DFT-PBEsol run on Ga₅NAs₃Sb (space group No. 160) finished: density of states within about 0.2 eV of the Fermi level = 0.088 states/eV per atom
DFT-PBEsol run on CsAgCdS₂ (space group No. 13) (remark: doubtful: it relaxed to a cell whose proportions differ from the given one's by over 8%) finished: mean electron mass = 0.34 m_e